Calculated properties

## 4H-silicon carbide, scandium–fluorine defect pair (Sc_Si–F_C), 4H crystal, complex on hexagonal (h) carbon and cubic (k) silicon sites, Q = +1, electron spin 1/2, roughly Cs geometry
HSE06 results
integrated spin density summed over all C sites: 0.23 electrons
integrated spin density summed over all F sites: 0.11 electrons
integrated spin density summed over all Sc sites: 0.10 electrons
integrated spin density summed over all Si sites: 0.56 electrons

## carbon in Fd-3m, nitrogen–germanium defect pair (N_C–Ge_C), 0 charge state, S = 1/2, symmetry close to Cs
HSE06 results
integrated spin density summed over all C sites: 0.81 electrons
integrated spin density summed over all Ge sites: 0.00 electrons
integrated spin density summed over all N sites: 0.19 electrons